compound; system; functional; remark; thermochemical threshold energy at 0 K [eV]
the gas-phase dissociative electron attachment e⁻ + Pt(OH)(acac) → Pt(OH) + acac⁻; acac: acetylacetonato; r2SCAN-D4//ωB97X-D3(BJ); not checked against measurements; 0.87
gas-phase ion-pair formation e⁻ + Ti(NCO)(NMe2)3 → Ti(NMe2)3⁺ + NCO⁻ + e⁻; -; r2SCAN-D4//ωB97X-D3(BJ); not checked against measurements; 7.07
gas-phase dissociative ionization e⁻ + GaCpMe2 → GaMe2 + Cp⁺ + 2 e⁻; -; CCSD(T)//ωB97X-D3(BJ); not checked against measurements; 11.43
the gas-phase dissociative electron attachment e⁻ + Ni(C2H4)(CO)2 → Ni(C2H4)(CO)⁻ + CO; -; CCSD(T)//ωB97X-D3(BJ); "not checked against measurements; some of this molecule's thresholds have a large triples correction; spin-contaminated"; 1.32
gas-phase dissociative ionization e⁻ + Hf(NMe2)3(O2CH) → Hf(NMe2)2(O2CH)⁺ + NMe2 + 2 e⁻; -; PBE0-D3(BJ)//ωB97X-D3(BJ); not checked against measurements; 9.10
gas-phase dissociative electron attachment e⁻ + BMe2(NEt2) → BMe(NEt2) + CH3⁻; -; CCSD(T)//ωB97X-D3(BJ); not checked against measurements; 4.30
gas-phase ion-pair formation e⁻ + InCl2(SMe) → InCl2⁻ + SMe⁺ (rearranged) + e⁻; -; CCSD(T)//ωB97X-D3(BJ); not checked against measurements; 7.35
gas-phase dissociative ionization e⁻ + La(vinyl)3 → La(vinyl)2 + C2H3⁺ + 2 e⁻; -; r2SCAN-D4//ωB97X-D3(BJ); not checked against measurements; 11.83
gas-phase dissociative electron attachment e⁻ + Nb(SiMe3)Cl4 → NbCl4 + SiMe3⁻; -; PBE0-D3(BJ)//ωB97X-D3(BJ); not checked against measurements; 0.85
gas-phase dissociative ionization e⁻ + SeMe(OtBu) → SeMe⁺ + OtBu + 2 e⁻; -; PBE0-D3(BJ)//ωB97X-D3(BJ); not checked against measurements; 10.99
dissociative electron ionisation of isolated CoBr(CO)₃ (products: CoBr(CO)₂, CO⁺, 2 e⁻); -; CCSD(T)//ωB97X-D3(BJ); "not checked against measurements; some of this molecule's thresholds have a large triples correction; a ground state's spin is unsure"; 15.07
gas-phase dissociative ionization e⁻ + Y(NEtMe)2(OH) → Y(NEtMe)2⁺ (rearranged) + OH + 2 e⁻; -; PBE0-D3(BJ)//ωB97X-D3(BJ); not checked against measurements; 10.05
the gas-phase dissociative ionization e⁻ + Hf(vinyl)(NMe2)3 → Hf(NMe2)3 + C2H3⁺ + 2 e⁻; -; PBE0-D3(BJ)//ωB97X-D3(BJ); not checked against measurements; 12.47
the gas-phase dissociative ionization e⁻ + GeCl2(NMe2) → GeCl2 + NMe2⁺ (rearranged) + 2 e⁻; -; ωB97M-V//ωB97X-D3(BJ); not checked against measurements; 6.91
gas-phase dissociative ionization e⁻ + BMe3(SMe2) → BMe3⁺ + Me2S + 2 e⁻; -; CCSD(T)//ωB97X-D3(BJ); not checked against measurements; 10.28
the gas-phase dissociative electron attachment e⁻ + PCl2(NHtBu) → PCl2 + NHtBu⁻; -; CCSD(T)//ωB97X-D3(BJ); not checked against measurements; 2.52
gas-phase dissociative electron attachment e⁻ + SbCl3(py) → SbCl2(py)⁻ (as loosely held pieces) + Cl; py: pyridine; CCSD(T)//ωB97X-D3(BJ); not checked against measurements; 1.55
gas-phase dissociative ionization e⁻ + TeCl(OSiMe3) → TeCl⁺ + OSiMe3 + 2 e⁻; -; PBE0-D3(BJ)//ωB97X-D3(BJ); not checked against measurements; 11.57
gas-phase ion-pair formation e⁻ + Zr(NCO)(NMe2)3 → Zr(NMe2)3⁺ + NCO⁻ + e⁻; -; ωB97M-V//ωB97X-D3(BJ); not checked against measurements; 7.14
gas-phase dissociative electron attachment e⁻ + TePhCl → TeCl + Ph⁻; -; PBE0-D3(BJ)//ωB97X-D3(BJ); not checked against measurements; 1.75
gas-phase dissociative electron attachment e⁻ + CoH(cod) → Co(cod) + H⁻; cod: 1,5-cyclooctadiene; PBE0-D3(BJ)//ωB97X-D3(BJ); "not checked against measurements; a ground state's spin is unsure"; 2.02
gas-phase ion-pair formation e⁻ + NbPhF4 → NbF4⁻ + Ph⁺ + e⁻; -; PBE0-D3(BJ)//ωB97X-D3(BJ); not checked against measurements; 9.63
gas-phase dissociative electron attachment e⁻ + ScCl3(PMe3) → ScCl2(PMe3)⁻ + Cl; -; ωB97M-V//ωB97X-D3(BJ); not checked against measurements; 4.92
the gas-phase dissociative electron attachment e⁻ + SnCl3(OEt) → SnCl2(OEt)⁻ + Cl; -; CCSD(T)//ωB97X-D3(BJ); not checked against measurements; -0.23
the gas-phase dissociative ionization e⁻ + MnCp(CO)(SMe2) → MnCp(CO)⁺ + Me2S + 2 e⁻; -; ωB97M-V//ωB97X-D3(BJ); not checked against measurements; 6.77
gas-phase dissociative ionization e⁻ + Cu(nacnac)(C2H4) → Cu(nacnac)⁺ + C2H4 + 2 e⁻; nacnac: N,N'-dimethyl-2,4-pentanediiminato; r2SCAN-D4//ωB97X-D3(BJ); not checked against measurements; 8.36
gas-phase ion-pair formation e⁻ + SbH2(OtBu) → SbH2⁻ + OtBu⁺ (rearranged) + e⁻; -; PBE0-D3(BJ)//ωB97X-D3(BJ); not checked against measurements; 7.19
the gas-phase ion-pair formation e⁻ + As(NH2)(OtBu)2 → As(NH2)(OtBu)⁺ + OtBu⁻ + e⁻; -; PBE0-D3(BJ)//ωB97X-D3(BJ); not checked against measurements; 7.78
the gas-phase dissociative ionization e⁻ + Rh(CO)(PMe3) → Rh(CO)⁺ + PMe3 + 2 e⁻; -; CCSD(T)//ωB97X-D3(BJ); not checked against measurements; 9.77
gas-phase dissociative electron attachment e⁻ + BCl2(NEt2) → BCl2⁻ + NEt2; -; CCSD(T)//ωB97X-D3(BJ); not checked against measurements; 3.98
the gas-phase dissociative electron attachment e⁻ + GaMe3(PH3) → GaMe2(PH3)⁻ (as loosely held pieces) + CH3; -; PBE0-D3(BJ)//ωB97X-D3(BJ); not checked against measurements; 2.38
the gas-phase dissociative ionization e⁻ + As(NH2)(OtBu)2 → As(NH2)(OtBu)⁺ + OtBu + 2 e⁻; -; PBE0-D3(BJ)//ωB97X-D3(BJ); not checked against measurements; 9.44